{"formula": "amorphous In-Zn oxide (In:Zn = 2:1)", "case": "In atom (with a share of the trapped electrons; neighbours O at 2.21, 2.22, 2.25 and 2.36 Å; nearest metal Zn at 2.72 Å; 1.84 Å from the defect) at an O vacancy holding one H (charge -1; as H on metal; the missing O was bonded to 3 In and 1 Zn; nearest metals Zn at 1.8 Å, In at 1.8 Å, In at 2.2 Å, Zn at 2.9 Å and In at 3.2 Å)", "xc": "r2SCAN ΔSCF", "remark": "not checked against measurements; a learned potential made the glass; it may ionize in a larger cell; metals trap two of the electrons, and in HSE06 such forms are almost never as stable as charge +1; without the cell's charged background, about 0.2 eV higher per unit of positive charge", "In 3d core-level binding energy shift relative to the In average in the defect-free film [eV]": -0.20}
{"formula": "P substituting for Rh at the Σ3 (111)[1-10] symmetric tilt grain boundary in RhAl with the CsCl structure", "case": "substituting on the most compressed Rh site, one solute atom per 0.61 nm²", "xc": "DFT (r2SCAN)", "remark": "not checked against measurements; the solute relaxes over 1 Å off that site", "energy of the segregated solute minus that of the solute on a substitutional site in bulk RhAl [eV]": -2.20}
{"formula": "amorphous In-Ga mixed oxide with a molar In-to-Ga ratio of 1:1", "case": "Ga atom (bonded to 4 O; 2.21 Å from the defect) at interstitial H (charge -1; as H on metal; nearest metals Ga at 1.7 Å, Ga at 2.2 Å, In at 2.3 Å, In at 2.9 Å and Ga at 3.1 Å)", "xc": "DFT (r2SCAN)", "remark": "such values missed their lab check; a learned potential made the glass; usually not the lowest form at this charge; includes a lasting rearrangement of the glass", "⁷¹Ga C_Q [MHz]": 24.6, "asymmetry η_Q of the quadrupole coupling tensor": 0.48}
{"formula": "In2O3 (bulk)", "sg": "Ia-3", "case": "etch reaction 1/2 In2O3(s) + 3 H(Me2amd)(g) → In(Me2amd)3(g) + 1.5 H2O(g) (Me2amd = N,N'-dimethylacetamidinate)", "xc": "r2SCAN+rVV10", "energy change of the overall reaction per etched atom [eV]": 1.19}
{"formula": "the reaction Ru(C2H5)Cp(CO)2* → Ru(cyclo[CCHCHCHCH])(C2H5)(CO)2* + H* on Ru(0001) precovered with 10.1 O per nm²", "case": "1.59 nm² cell", "xc": "r2SCAN+rVV10//rev-vdW-DF2", "remark": "the same calculation in rev-vdW-DF2 missed its lab check on clean surfaces' barriers; any barrier to entering the layer is left out", "apparent activation barrier, referenced to the gas-phase reactant [eV]": -0.28}
{"formula": "zinc-blende gallium arsenide", "case": "titanium-for-gallium substitution (Ti_Ga)", "xc": "r2SCAN with HSE06 band edges", "remark": "this method missed its lab check on levels", "zero-phonon line energy E_ZPL for capture of an electron by the defect with charge +1 [eV]": 0.80, "relaxation energy E_rel (electron capture, initial charge +1) [eV]": 0.12, "mean phonon energy E_ph for capture of an electron by the +1 charge state [meV]": 27, "lower-bound Huang-Rhys factor for capture of an electron by the defect with charge +1": 4.4, "classical barrier for electron capture by multiphonon emission at a center of charge +1 [eV]": 0.98, "photoluminescence linewidth at 300 K for recombination of a conduction-band electron with the defect in charge state +1 [eV]": 0.19}
{"formula": "reaction Ir(EtCp)(chd)(g) + 9/4 CH3OH(g) → Ir(s) + 13/2 C2H4(g) + 9/4 CO(g)", "case": "chd: 1,3-cyclohexadiene", "xc": "ωB97M-V with measured sublimation enthalpies", "remark": "this method missed its lab check", "298 K reaction enthalpy [eV]": 3.74}
{"formula": "short-circuited metal-insulator-metal stack (metal: Al(111), insulator: wurtzite Al0.67Sc0.33N(0001))", "case": "8 cation planes thick, ordered alloy with zigzag chains of the rarer cation, fcc Al strained to fit the film, abrupt single-domain model, with 1 N removed and 1 O added for each outermost cation at its top interface, polarized toward the top interface", "xc": "PBEsol on r2SCAN+rVV10 geometries", "remark": "not checked against measurements; an electrode reconstructed; an electrode reconstructed in the reference capacitor; includes any change in the interface's reconstruction", "energy change from the stoichiometric interface (relative to N2 and O2 at 0 K, uncorrected) [eV per N replaced]": -2.14}